DFT results

Compound & Symmetry & Method & Result \\
\hline
Ca-Ir-Zn-Ga compound CaIrZnGa & Amm2 & r²SCAN & plasma frequency 3.80 eV; rms Fermi velocity 5.45 ×10⁵ m/s; resistivity times mean free path 20.7 ×10⁻¹⁶ Ω m²; lowest plasma frequency 1.81 eV; highest plasma frequency 4.64 eV; resistivity times mean free path along best axis 13.4 ×10⁻¹⁶ Ω m² \\
La$_{3}$CSb & P6$_{3}$/mmc & r2SCAN+rVV10 & plasma frequency 2.56 eV; rms Fermi velocity 3.03 ×10⁵ m/s; resistivity times mean free path 25.1 ×10⁻¹⁶ Ω m²; lowest plasma frequency 2.47 eV; highest plasma frequency 2.72 eV; resistivity times mean free path along best axis 19.5 ×10⁻¹⁶ Ω m² \\
MgHfCuIn & P4mm & r²SCAN & plasma frequency 4.46 eV; rms Fermi velocity 4.98 ×10⁵ m/s; resistivity times mean free path 13.4 ×10⁻¹⁶ Ω m²; lowest plasma frequency 3.85 eV; highest plasma frequency 4.74 eV; resistivity times mean free path along best axis 12.2 ×10⁻¹⁶ Ω m² \\
SrMg4Ga4 & P42/nmc & r²SCAN & plasma frequency 2.66 eV; rms Fermi velocity 4.45 ×10⁵ m/s; resistivity times mean free path 34.0 ×10⁻¹⁶ Ω m²; lowest plasma frequency 1.83 eV; highest plasma frequency 3.00 eV; resistivity times mean free path along best axis 27.7 ×10⁻¹⁶ Ω m² \\
Nb$_{2}$PdSe$_{5}$ (niobium palladium selenide) & C2/m & r²SCAN & plasma frequency 1.06 eV; rms Fermi velocity 1.67 ×10⁵ m/s; resistivity times mean free path 85.7 ×10⁻¹⁶ Ω m²; lowest plasma frequency 0.87 eV; highest plasma frequency 1.21 eV; resistivity times mean free path along best axis 69.7 ×10⁻¹⁶ Ω m² \\
W-Fe-Pd compound WFePd$_{4}$ & P4/mmm & r²SCAN & plasma frequency 5.38 eV; rms Fermi velocity 5.33 ×10⁵ m/s; resistivity times mean free path 9.80 ×10⁻¹⁶ Ω m²; lowest plasma frequency 2.15 eV; highest plasma frequency 6.41 eV; resistivity times mean free path along best axis 6.96 ×10⁻¹⁶ Ω m² \\
Zr2TiNiPd3As4 & Pm & r²SCAN & plasma frequency 1.15 eV; rms Fermi velocity 2.56 ×10⁵ m/s; resistivity times mean free path 103 ×10⁻¹⁶ Ω m²; lowest plasma frequency 1.00 eV; highest plasma frequency 1.31 eV; resistivity times mean free path along best axis 81.7 ×10⁻¹⁶ Ω m² \\
Lu-Ga compound LuGa & Cmcm & r²SCAN & plasma frequency 3.79 eV; rms Fermi velocity 4.76 ×10⁵ m/s; resistivity times mean free path 17.2 ×10⁻¹⁶ Ω m²; lowest plasma frequency 3.15 eV; highest plasma frequency 4.29 eV; resistivity times mean free path along best axis 13.4 ×10⁻¹⁶ Ω m² \\
Y3CBi & Pm-3m & r²SCAN & plasma frequency 4.52 eV; rms Fermi velocity 5.62 ×10⁵ m/s; resistivity times mean free path 13.8 ×10⁻¹⁶ Ω m² \\
Sr2BiGeS5 & Cmc21 & r2SCAN+rVV10 & plasma frequency 2.42 eV; rms Fermi velocity 12.0 ×10⁵ m/s; resistivity times mean free path 101 ×10⁻¹⁶ Ω m²; lowest plasma frequency 0.12 eV; highest plasma frequency 4.18 eV; resistivity times mean free path along best axis 33.7 ×10⁻¹⁶ Ω m² \\
Y4AuS3 & Cmmm & r²SCAN & plasma frequency 3.25 eV; rms Fermi velocity 3.89 ×10⁵ m/s; resistivity times mean free path 20.1 ×10⁻¹⁶ Ω m²; lowest plasma frequency 2.87 eV; highest plasma frequency 3.61 eV; resistivity times mean free path along best axis 17.7 ×10⁻¹⁶ Ω m² \\
Mg-Ru-In compound Mg$_{2}$RuIn & Immm & r²SCAN & plasma frequency 4.05 eV; rms Fermi velocity 6.68 ×10⁵ m/s; resistivity times mean free path 20.2 ×10⁻¹⁶ Ω m²; lowest plasma frequency 2.72 eV; highest plasma frequency 5.13 eV; resistivity times mean free path along best axis 12.5 ×10⁻¹⁶ Ω m² \\
Ti-V-Al compound TiV$_{2}$Al$_{4}$ & I4/mmm & r²SCAN & plasma frequency 1.93 eV; rms Fermi velocity 2.50 ×10⁵ m/s; resistivity times mean free path 35.4 ×10⁻¹⁶ Ω m²; lowest plasma frequency 1.93 eV; highest plasma frequency 1.94 eV; resistivity times mean free path along best axis 35.0 ×10⁻¹⁶ Ω m² \\
Hf-Zr-Zn-Al compound HfZrZn$_{2}$Al & Amm2 & r²SCAN & plasma frequency 3.26 eV; rms Fermi velocity 4.17 ×10⁵ m/s; resistivity times mean free path 20.6 ×10⁻¹⁶ Ω m²; lowest plasma frequency 2.74 eV; highest plasma frequency 4.04 eV; resistivity times mean free path along best axis 13.7 ×10⁻¹⁶ Ω m² \\
EuNi$_{2}$Si$_{2}$ (europium nickel silicide) & I4/mmm & r²SCAN & plasma frequency 3.90 eV; rms Fermi velocity 3.29 ×10⁵ m/s; resistivity times mean free path 11.6 ×10⁻¹⁶ Ω m²; lowest plasma frequency 3.32 eV; highest plasma frequency 4.16 eV; resistivity times mean free path along best axis 10.5 ×10⁻¹⁶ Ω m² \\
Pt-Zr-Ga compound Pt$_{2}$ZrGa & Fm$\bar{3}$m & r²SCAN & plasma frequency 5.99 eV; rms Fermi velocity 6.65 ×10⁵ m/s; resistivity times mean free path 9.36 ×10⁻¹⁶ Ω m² \\
ZrTi$_{4}$N (zirconium titanium nitride) & C2/c & r²SCAN & plasma frequency 1.71 eV; rms Fermi velocity 1.76 ×10⁵ m/s; resistivity times mean free path 33.0 ×10⁻¹⁶ Ω m²; lowest plasma frequency 1.44 eV; highest plasma frequency 2.12 eV; resistivity times mean free path along best axis 23.9 ×10⁻¹⁶ Ω m² \\
Sr-Mg-Cu-Sn compound SrMg$_{2}$Cu$_{2}$Sn$_{2}$ & R$\bar{3}$m & r²SCAN & plasma frequency 3.96 eV; rms Fermi velocity 7.67 ×10⁵ m/s; resistivity times mean free path 24.6 ×10⁻¹⁶ Ω m²; lowest plasma frequency 3.12 eV; highest plasma frequency 4.32 eV; resistivity times mean free path along best axis 20.9 ×10⁻¹⁶ Ω m² \\
Hf-Ag-Au compound HfAgAu & P4/mmm & r²SCAN & plasma frequency 2.80 eV; rms Fermi velocity 4.25 ×10⁵ m/s; resistivity times mean free path 30.0 ×10⁻¹⁶ Ω m²; lowest plasma frequency 1.48 eV; highest plasma frequency 3.27 eV; resistivity times mean free path along best axis 22.4 ×10⁻¹⁶ Ω m² \\
Mo$_{6}$Ni$_{6}$C (molybdenum nickel carbide) & Fd$\bar{3}$m & r²SCAN & plasma frequency 2.21 eV; rms Fermi velocity 1.53 ×10⁵ m/s; resistivity times mean free path 17.0 ×10⁻¹⁶ Ω m² \\
Y4InS2 & Cmcm & r2SCAN+rVV10 & plasma frequency 2.56 eV; rms Fermi velocity 3.23 ×10⁵ m/s; resistivity times mean free path 25.5 ×10⁻¹⁶ Ω m²; lowest plasma frequency 1.72 eV; highest plasma frequency 3.19 eV; resistivity times mean free path along best axis 17.0 ×10⁻¹⁶ Ω m² \\
La-Ni-Ir compound La$_{3}$Ni$_{2}$Ir$_{7}$ & R$\bar{3}$m & r²SCAN & plasma frequency 2.84 eV; rms Fermi velocity 2.36 ×10⁵ m/s; resistivity times mean free path 15.7 ×10⁻¹⁶ Ω m²; lowest plasma frequency 2.68 eV; highest plasma frequency 2.92 eV; resistivity times mean free path along best axis 14.8 ×10⁻¹⁶ Ω m² \\
Ca-Y-Mg compound Ca$_{2}$YMg$_{5}$ & I4/mmm & r²SCAN & plasma frequency 4.04 eV; rms Fermi velocity 5.05 ×10⁵ m/s; resistivity times mean free path 16.2 ×10⁻¹⁶ Ω m²; lowest plasma frequency 3.91 eV; highest plasma frequency 4.29 eV; resistivity times mean free path along best axis 15.7 ×10⁻¹⁶ Ω m² \\
Y-Zr-Ir compound Y$_{3}$ZrIr$_{4}$ & P4/mmm & r²SCAN & plasma frequency 4.17 eV; rms Fermi velocity 5.61 ×10⁵ m/s; resistivity times mean free path 17.4 ×10⁻¹⁶ Ω m²; lowest plasma frequency 3.07 eV; highest plasma frequency 5.77 eV; resistivity times mean free path along best axis 10.1 ×10⁻¹⁶ Ω m² \\